crystal  space group  case  theory  computed widest gap near the Fermi level [eV]  computed gap between filled and empty levels [eV]
SnSiO₄  C222₁, No. 20  antimony on the tin site (Sb_Sn), sublattice concentration 1/4  SCAN  1.512  0.852